AgFe₂GaTe₄ (silver iron gallium telluride) (I4̄2m, tetragonal) by r2SCAN+rVV10 → rms displacement along one axis at 0 K (Ag) 0.051 Å, rms displacement along one axis at 0 K (Fe) 0.051 Å, rms displacement along one axis at 0 K (Ga) 0.047 Å, rms displacement along one axis at 0 K (Te) 0.042 Å
BaCu₂Se₂ (barium copper selenide) (I4/mmm, tetragonal) by DFT-r2SCAN → rms displacement along one axis at 0 K (Ba) 0.044 Å, rms displacement along one axis at 0 K (Cu) 0.060 Å, rms displacement along one axis at 0 K (Se) 0.045 Å
Ca₃RuO₆ (calcium ruthenium oxide) (P2₁/c, monoclinic) by DFT-r2SCAN → rms displacement along one axis at 0 K (Ca) 0.049 Å, rms displacement along one axis at 0 K (Ru) 0.031 Å, rms displacement along one axis at 0 K (O) 0.060 Å
Zn₂GeSiAs₄ (I4̄, tetragonal) by DFT-r2SCAN → rms displacement along one axis at 0 K (Zn) 0.047 Å, rms displacement along one axis at 0 K (Ge) 0.040 Å, rms displacement along one axis at 0 K (Si) 0.048 Å, rms displacement along one axis at 0 K (As) 0.040 Å
melilite-type MgEu₂Si₂O₇ by DFT-r2SCAN → rms displacement along one axis at 0 K (Eu) 0.036 Å, rms displacement along one axis at 0 K (Mg) 0.050 Å, rms displacement along one axis at 0 K (Si) 0.042 Å, rms displacement along one axis at 0 K (O) 0.059 Å
NZP-type sodium zirconium arsenate by DFT-r2SCAN → rms displacement along one axis at 0 K (Na) 0.078 Å, rms displacement along one axis at 0 K (Zr) 0.034 Å, rms displacement along one axis at 0 K (As) 0.036 Å, rms displacement along one axis at 0 K (O) 0.066 Å
MgZnHfO₄ (magnesium zinc hafnium oxide) (Imma, orthorhombic) by DFT-r2SCAN → rms displacement along one axis at 0 K (Mg) 0.050 Å, rms displacement along one axis at 0 K (Zn) 0.041 Å, rms displacement along one axis at 0 K (Hf) 0.029 Å, rms displacement along one axis at 0 K (O) 0.052 Å
La₃V₂N₆ (lanthanum vanadium nitride) (I4/mmm, tetragonal) by DFT-r2SCAN → rms displacement along one axis at 0 K (La) 0.032 Å, rms displacement along one axis at 0 K (V) 0.037 Å, rms displacement along one axis at 0 K (N) 0.057 Å
AlSiTe₃ (P3̄1m, trigonal) by r2SCAN+rVV10 → rms displacement along one axis at 0 K (Al) 0.059 Å, rms displacement along one axis at 0 K (Si) 0.051 Å, rms displacement along one axis at 0 K (Te) 0.040 Å
Cu4P3Se4 (P-1) by DFT-r2SCAN → rms displacement along one axis at 0 K (Cu) 0.057 Å, rms displacement along one axis at 0 K (P) 0.048 Å, rms displacement along one axis at 0 K (Se) 0.044 Å
RhSeF (C2/m, monoclinic) by r2SCAN+rVV10 → rms displacement along one axis at 0 K (Rh) 0.035 Å, rms displacement along one axis at 0 K (Se) 0.038 Å, rms displacement along one axis at 0 K (F) 0.061 Å
Cu₃Mo₂O₁₀H₂ (P1̄, triclinic) by DFT-r2SCAN → rms displacement along one axis at 0 K (Cu) 0.044 Å, rms displacement along one axis at 0 K (Mo) 0.037 Å, rms displacement along one axis at 0 K (O) 0.064 Å, rms displacement along one axis at 0 K (H) 0.134 Å
BaNb₇O₉ (barium niobium oxide) (P4/mmm, tetragonal) by DFT-r2SCAN → rms displacement along one axis at 0 K (Ba) 0.037 Å, rms displacement along one axis at 0 K (Nb) 0.031 Å, rms displacement along one axis at 0 K (O) 0.053 Å
CaRuO₄ (calcium ruthenium oxide) (I4₁/amd, tetragonal) by DFT-r2SCAN → rms displacement along one axis at 0 K (Ca) 0.051 Å, rms displacement along one axis at 0 K (Ru) 0.038 Å, rms displacement along one axis at 0 K (O) 0.070 Å
LaRhIn intermetallic (P6̄2m, hexagonal) by DFT-r2SCAN → rms displacement along one axis at 0 K (La) 0.039 Å, rms displacement along one axis at 0 K (Rh) 0.046 Å, rms displacement along one axis at 0 K (In) 0.040 Å
elpasolite caesium lithium yttrium chloride (Fm3̄m, cubic) by r2SCAN+rVV10 → rms displacement along one axis at 0 K (Cs) 0.050 Å, rms displacement along one axis at 0 K (Li) 0.108 Å, rms displacement along one axis at 0 K (Y) 0.042 Å, rms displacement along one axis at 0 K (Cl) 0.065 Å
La₄NiCo₃O₁₂ (lanthanum nickel cobalt oxide) (P1̄, triclinic) by r2SCAN+U → rms displacement along one axis at 0 K (La) 0.033 Å, rms displacement along one axis at 0 K (Ni) 0.036 Å, rms displacement along one axis at 0 K (Co) 0.034 Å, rms displacement along one axis at 0 K (O) 0.058 Å
NiPt₅ intermetallic (Cmmm, orthorhombic) by DFT-r2SCAN → rms displacement along one axis at 0 K (Ni) 0.043 Å, rms displacement along one axis at 0 K (Pt) 0.029 Å
AgZnF₆ (silver zinc fluoride) (R3̄, rhombohedral) by DFT-r2SCAN → rms displacement along one axis at 0 K (Ag) 0.035 Å, rms displacement along one axis at 0 K (Zn) 0.043 Å, rms displacement along one axis at 0 K (F) 0.067 Å
SrYAgTe₃ (strontium yttrium silver telluride) (P2₁/m, monoclinic) by r2SCAN+rVV10 → rms displacement along one axis at 0 K (Ag) 0.049 Å, rms displacement along one axis at 0 K (Sr) 0.047 Å, rms displacement along one axis at 0 K (Y) 0.042 Å, rms displacement along one axis at 0 K (Te) 0.040 Å
platinum manganese (P4/mmm, tetragonal) by DFT-r2SCAN → rms displacement along one axis at 0 K (Mn) 0.040 Å, rms displacement along one axis at 0 K (Pt) 0.029 Å
Ca₄RhO₆ (calcium rhodium oxide) (R3̄c, rhombohedral) by DFT-r2SCAN → rms displacement along one axis at 0 K (Ca) 0.047 Å, rms displacement along one axis at 0 K (Rh) 0.030 Å, rms displacement along one axis at 0 K (O) 0.058 Å
CaSn intermetallic (Cmcm, orthorhombic) by DFT-r2SCAN → rms displacement along one axis at 0 K (Ca) 0.056 Å, rms displacement along one axis at 0 K (Sn) 0.041 Å
MnTi4(PO4)6 (R-3) by r2SCAN+U → rms displacement along one axis at 0 K (Mn) 0.050 Å, rms displacement along one axis at 0 K (Ti) 0.039 Å, rms displacement along one axis at 0 K (P) 0.039 Å, rms displacement along one axis at 0 K (O) 0.061 Å